Simulation summary

GGA-PBEsol run on wurtzite-phase Al₀.₇₅Sc₀.₂₅N in which arsenic occupies 2.08% of the anion positions, fully relaxed, single Al₃₆Sc₁₂N₄₇As SQS finished: open-circuit longitudinal sound velocity along the c axis = 8.95 km/s
GGA-PBEsol run on wurtzite-type GaN with boron substituted on 16.7% of the cation sites, (0001) film, in-plane biaxial strain +1%, a single quasi-random Ga₄₀B₈N₄₈ configuration (remark: not checked against measurements; linear only in small strains) finished: open-circuit longitudinal sound velocity along the c axis = 7.95 km/s
DFT-LDA run on wurtzite Zn0.67Mg0.33O with S on 2.08% of the anion sites, stress-free, one quasi-random Zn32Mg16O47S cell (remark: not checked against measurements) finished: open-circuit longitudinal sound velocity along the c axis = 6.84 km/s
GGA-PBEsol run on wurtzite GaN with 16.7% Ca and 16.7% Sn on the cation sublattice, fully relaxed, single Ga₃₂Ca₈Sn₈N₄₈ SQS (remark: not checked against measurements; the gap is narrow, which makes responses unsure) finished: open-circuit longitudinal sound velocity along the c axis = 6.70 km/s
DFT-LDA run on wurtzite Al₀.₆₇Sc₀.₃₃N alloyed with Ti at 4.17% of the metal sites and C at 4.17% of the non-metal sites, fully relaxed, single Al₃₀Sc₁₆Ti₂C₂N₄₆ SQS finished: open-circuit longitudinal sound velocity along the c axis = 8.37 km/s
DFT-LDA run on wurtzite GaN with 25% Mg and 25% Ti on the cation sublattice, fully relaxed, single Ga₂₄Mg₁₂Ti₁₂N₄₈ SQS (remark: not checked against measurements) finished: open-circuit longitudinal sound velocity along the c axis = 7.38 km/s
HSE run on wurtzite GaN with 16.7% Be and 16.7% Ti on the cation sublattice, fully relaxed, single Ga₃₂Be₈Ti₈N₄₈ SQS (remark: not checked against measurements) finished: open-circuit longitudinal sound velocity along the c axis = 7.82 km/s
DFT-LDA run on wurtzite GaN with 16.7% Ca and 16.7% Zr on the cation sublattice, fully relaxed, single Ga₃₂Ca₈Zr₈N₄₈ SQS (remark: not checked against measurements) finished: open-circuit longitudinal sound velocity along the c axis = 6.56 km/s
DFT-LDA run on wurtzite Al₀.₇₅Sc₀.₂₅N with 8.33% Mg and 8.33% Zr on the cation sublattice, fully relaxed, single Al₂₈Sc₁₂Zr₄Mg₄N₄₈ SQS finished: open-circuit longitudinal sound velocity along the c axis = 8.05 km/s
r²SCAN+rVV10 run on wurtzite-type GaN with boron substituted on 8.33% of the cation sites, (0001) film, in-plane biaxial strain -1%, a single quasi-random Ga₄₄B₄N₄₈ configuration (remark: not checked against measurements) finished: open-circuit longitudinal sound velocity along the c axis = 8.41 km/s
HSE run on wurtzite AlN with 25% Ca and 12.5% Ta on the cation sublattice, fully relaxed, single Al₃₀Ca₁₂Ta₆N₄₈ SQS finished: open-circuit longitudinal sound velocity along the c axis = 6.07 km/s
r²SCAN run on wurtzite-type AlN with erbium substituted on 16.7% of the cation sites, fully relaxed, single Al₄₀Er₈N₄₈ SQS finished: open-circuit longitudinal sound velocity along the c axis = 8.31 km/s
GGA-PBEsol run on wurtzite AlN with 8.33% Be and 8.33% Hf on the cation sublattice, fully relaxed, single Al₄₀Be₄Hf₄N₄₈ SQS finished: open-circuit longitudinal sound velocity along the c axis = 8.87 km/s
r²SCAN+rVV10 run on wurtzite AlN with 8.33% Mg and 8.33% Zr on the cation sublattice, (0001) film, in-plane biaxial strain -2%, a single quasi-random Al₄₀Mg₄Zr₄N₄₈ configuration (remark: not checked against measurements) finished: open-circuit longitudinal sound velocity along the c axis = 10.30 km/s
r²SCAN run on wurtzite-type AlN with boron substituted on 8.33% of the cation sites, fully relaxed, single Al₄₄B₄N₄₈ SQS finished: open-circuit longitudinal sound velocity along the c axis = 11.23 km/s
HSE run on wurtzite-type AlN with ytterbium substituted on 16.7% of the cation sites, fully relaxed, single Al₄₀Yb₈N₄₈ SQS finished: open-circuit longitudinal sound velocity along the c axis = 8.20 km/s